Calculated properties

Calculations on the (11-20) Ba2LaFe3O9 surface (P-3m1) with r²SCAN yield a specific surface energy of 1.18 J m-2.